Simulation summary

formula & space group & method & electron effective mass m* [m0] \\
\hline
Ga2STe & #12 & r²SCAN+D3(BJ) & 0.31 \\
AlInPSb & #9 & DFT-LDA & 0.07 \\
Cu2In2S3Se3Sr2 & #8 & r2SCAN meta-GGA & 0.20 \\
CaIn2PbBr6 & R3 & mBEEF & 1.24 \\